First-principles data

Within HSE06, monoclinic Cs$_{4}$SiCN$_{4}$ [C2/m] is found to have a calculated minimum direct band gap of 2.291 eV.